DFT results

Pb2H7NS (space group Cc); r²SCAN+rVV10+SOC (remark: doubtful: it includes the strain energy of another functional's geometry); E_f: 0.0 eV per atom